Computed values

When ZrIn2Zn [I4/mmm] is calculated with r2SCAN meta-GGA, the ρλ figure of merit for basal-plane transport is 11.60 10⁻¹⁶ Ω m² and the c-axis resistivity–mean free path product is 10.73 10⁻¹⁶ Ω m².
When Mo2Ge [I4/mmm] is calculated with r2SCAN meta-GGA, the ρλ figure of merit for basal-plane transport is 9.177 10⁻¹⁶ Ω m² and the c-axis resistivity–mean free path product is 9.251 10⁻¹⁶ Ω m².
We ran DFT (PBEsol) on CuV3Zn [I4mm] and found that its ρλ figure of merit for basal-plane transport is 11.71 10⁻¹⁶ Ω m², its c-axis resistivity–mean free path product is 10.77 10⁻¹⁶ Ω m², its VRH Poisson's ratio is 0.343, its longitudinal acoustic velocity (polycrystalline average) is 5.842 km s⁻¹, its shear sound speed (polycrystalline) is 2.855 km s⁻¹ and its elastic Debye temperature θ_D is 408.6 K.
When AgPd2Y [P4/mmm] is calculated with r2SCAN meta-GGA, the ρλ figure of merit for basal-plane transport is 16.52 10⁻¹⁶ Ω m² and the c-axis resistivity–mean free path product is 18.67 10⁻¹⁶ Ω m².
When BaCu2Ni [R-3m] is calculated with r2SCAN meta-GGA, the ρλ figure of merit for basal-plane transport is 10.89 10⁻¹⁶ Ω m² and the c-axis resistivity–mean free path product is 29.33 10⁻¹⁶ Ω m².
When MgCaNi2P2 [P-3m1] is calculated with DFT (PBEsol), the ρλ figure of merit for basal-plane transport is 11.21 10⁻¹⁶ Ω m², the c-axis resistivity–mean free path product is 17.48 10⁻¹⁶ Ω m², the VRH Poisson's ratio is 0.257, the longitudinal acoustic velocity (polycrystalline average) is 6.372 km s⁻¹, the shear sound speed (polycrystalline) is 3.643 km s⁻¹ and the elastic Debye temperature θ_D is 489.8 K.
We ran r2SCAN meta-GGA on GeNiSr2 [R3m] and found that its ρλ figure of merit for basal-plane transport is 16.64 10⁻¹⁶ Ω m² and its c-axis resistivity–mean free path product is 89.94 10⁻¹⁶ Ω m².
We ran r2SCAN meta-GGA on TaRh2Zn [I4/mmm] and found that its ρλ figure of merit for basal-plane transport is 53.11 10⁻¹⁶ Ω m² and its c-axis resistivity–mean free path product is 5.695 10⁻¹⁶ Ω m².
When Mg2YSnN [P4/mmm] is calculated with DFT (PBEsol), the ρλ figure of merit for basal-plane transport is 86.76 10⁻¹⁶ Ω m², the c-axis resistivity–mean free path product is 186.7 10⁻¹⁶ Ω m², the VRH Poisson's ratio is 0.195, the longitudinal acoustic velocity (polycrystalline average) is 5.976 km s⁻¹, the shear sound speed (polycrystalline) is 3.678 km s⁻¹ and the elastic Debye temperature θ_D is 459.5 K.
When LaNZn [P42/mmc] is calculated with DFT (PBEsol), the ρλ figure of merit for basal-plane transport is 11.65 10⁻¹⁶ Ω m², the c-axis resistivity–mean free path product is 24.40 10⁻¹⁶ Ω m², the VRH Poisson's ratio is 0.284, the longitudinal acoustic velocity (polycrystalline average) is 4.975 km s⁻¹, the shear sound speed (polycrystalline) is 2.730 km s⁻¹ and the elastic Debye temperature θ_D is 347.9 K.
When AuLaPtZn [R3m] (on the lattice of MgLaPtAu) is calculated with DFT (PBEsol), the ρλ figure of merit for basal-plane transport is 13.17 10⁻¹⁶ Ω m² and the c-axis resistivity–mean free path product is 25.01 10⁻¹⁶ Ω m².
We ran vdW-DF2 on AsPtSr [P-6m2] and found that its ρλ figure of merit for basal-plane transport is 13.23 10⁻¹⁶ Ω m² and its c-axis resistivity–mean free path product is 31.98 10⁻¹⁶ Ω m².